r²SCAN+rVV10 gives Al<sub>2</sub>BiRbO<sub>6</sub> in P312 a bulk modulus of 67 GPa.

PBE predicts that Mg<sub>7</sub>Y in Cmcm has a bulk modulus of 38 GPa.

r²SCAN+U predicts that ilmenite-type MnNiO<sub>3</sub> has a bulk modulus of 206 GPa.

r2SCAN gives Ce2O2(CN2) in P-3m1 a bulk modulus of 108 GPa.

r²SCAN+rVV10 gives ZnBaSb<sub>2</sub> in I4/mmm a bulk modulus of 44 GPa.

r2SCAN gives Ti<sub>2</sub>LiO<sub>2</sub> in R-3m a bulk modulus of 141 GPa.

r²SCAN+rVV10 predicts that CuAgK<sub>2</sub>O<sub>4</sub> in Amm2 has a bulk modulus of 40 GPa.

r2SCAN predicts that In<sub>8</sub>PtSc<sub>2</sub> in P4/mmm has a bulk modulus of 74 GPa.

r2SCAN predicts that germanium monoarsenide (GeAs) in C2/m has a bulk modulus of 25 GPa.

PBE gives LuZrNS in R3m a bulk modulus of 149 GPa.

r2SCAN predicts that Al<sub>2</sub>Co<sub>2</sub>Ba<sub>2</sub>F<sub>3</sub> in P4/nmm has a bulk modulus of 63 GPa.

r2SCAN predicts that MoVC<sub>2</sub> in R-3m has a bulk modulus of 334 GPa.

r2SCAN gives V5SiB2 in I4/mcm a bulk modulus of 239 GPa.

r²SCAN+rVV10 predicts that TiAsSe in Immm has a bulk modulus of 107 GPa.

Experiment gives SrTiO3 (Pm-3m) a bulk modulus of 176 GPa. r2SCAN predicts that cubic perovskite strontium titanium trioxide has a bulk modulus of 190 GPa.

PBE predicts that CrLaN<sub>2</sub> in P4/mmm has a bulk modulus of 182 GPa.

r²SCAN+rVV10 gives CdNaSb in F-43m a bulk modulus of 41 GPa.

PBE gives AuNa<sub>3</sub>S<sub>2</sub> in R-3c a bulk modulus of 28 GPa.

r²SCAN+rVV10 gives Y3RhTe4 in R3m a bulk modulus of 35 GPa.

r2SCAN gives KZn4As3 in P4/mmm a bulk modulus of 38 GPa.

r²SCAN+rVV10 predicts that BiBaCs in P4/nmm has a bulk modulus of 13 GPa.

r2SCAN predicts that Be<sub>4</sub>Ir<sub>3</sub>Os<sub>2</sub> in I4/mmm has a bulk modulus of 284 GPa.

r²SCAN+rVV10 gives Fr2LiIr(CN)6 in Fm-3m a bulk modulus of 32 GPa.

r2SCAN gives OsCoTaGe in F-43m a bulk modulus of 246 GPa.

PBE gives rhombohedral Ce2CoNi3 in R-3m a bulk modulus of 125 GPa.

r2SCAN gives Rh<sub>6</sub>MgP<sub>4</sub> in P-6m2 a bulk modulus of 222 GPa.

r²SCAN+rVV10 gives AcF3 in P63/mmc a bulk modulus of 115 GPa.

r2SCAN gives W2ReB3 in Cmcm a bulk modulus of 363 GPa.

PBE predicts that Ru<sub>2</sub>B in Pnnm has a bulk modulus of 265 GPa.

r2SCAN gives ScPd2Cd in Fm-3m a bulk modulus of 126 GPa.

r2SCAN gives PbAgCa in P6<sub>3</sub>/mmc a bulk modulus of 47 GPa.

PBE gives Zr<sub>2</sub>SiOS<sub>2</sub> in P4/nmm a bulk modulus of 142 GPa.